DFT results

With r²SCAN, we obtain for B19 AuCd a states at Fermi level with spin-orbit coupling of 0.26 per eV per atom.